First-principles data

compound  symmetry  method  remark  result
MnTa₂Te₄  C2/m  DFT-r2SCAN  -  single-crystal elastic constant C11 102 GPa; single-crystal elastic constant C12 37.3 GPa; single-crystal elastic constant C13 26.2 GPa; single-crystal elastic constant C22 106 GPa; single-crystal elastic constant C23 51.8 GPa; single-crystal elastic constant C33 141 GPa
Mn₄SnS₈  R3̄m  DFT-r2SCAN  metallic, and in good metals electrons carry most of the heat  B/G 1.44; v_l 4.66 km/s; shear-wave speed c_s 2.80 km/s; average elastic wave velocity v_m 3.10 km/s; Debye temperature 336 K; minimum lattice contribution to the thermal conductivity 0.76 W/m-K
Ca3AsP2  P-62m  r²SCAN+rVV10  -  4s orbital population per As atom (occupied states) 1.7; As 4s-band center vs. VBM (occupied states) -10.52 eV; 4p orbital population per As atom (occupied states) 4.5; As 4p-band center vs. VBM (occupied states) -2.39 eV; 3p orbital population per P atom (occupied states) 4.5; P 3p-band center vs. VBM (occupied states) -2.56 eV
FeCo₅In₄  P4/mmm  DFT-r2SCAN  -  3d-projected local density of states at the Fermi level per eV per iron atom 0.085; 3d-projected local density of states at the Fermi level per eV per cobalt atom 0.61; 5s-projected local density of states at the Fermi level per eV per indium atom 0.020; 5p-projected local density of states at the Fermi level per eV per indium atom 0.14